At the Stillinger-Weber (force field) level, Cd3HgSTe3 (space group P3m1) shows a shear modulus (Hill average) of 21.27 GPa, a Young's modulus (Hill average) of 55.36 GPa, an elastic constant C11 of 76.11 GPa, an elastic constant C12 of 33.05 GPa, an elastic constant C13 of 29.77 GPa and an elastic constant C33 of 81.32 GPa.
According to GGA-PBEsol, Lu3O8Y (space group No. 8) has a transverse speed of sound in a polycrystal of 2.914 km/s and an elastic Debye temperature of 422.5 K.
At the HSE06+D3(BJ) level, 4Hb-tantalum disulphide shows a density of states within about 0.4 eV of the Fermi level of 0.406 states/eV per atom.
According to GW (G0W0 from r2SCAN), K2YBiS4 (space group P2/m) (+2.25% uniaxial strain along [100]) has a calculated smallest direct gap of 3.437 eV.
At the PET-MAD-S 1.6 (machine-learned potential) level, Pb2SnSSe2 (space group P-3m1) (-2% biaxial strain in the (10-10) plane) shows a lowest optical phonon at the zone centre (negative if imaginary) of 28.89 cm⁻¹.
At the evGW@r2SCAN level, AlIn2N4Sc (space group No. 65) shows a calculated band gap of 2.1 eV.
According to SCAN, AlAsN2Ti4 (space group No. 187) has a density of states within about 0.2 eV of the Fermi level of 0.435 states/eV per atom.
At the r²SCAN level, RbVBr6 (space group C2/m) (on the lattice of CsVBr6) shows a lowest optical phonon at the zone centre (negative if imaginary) of 24.64 cm⁻¹.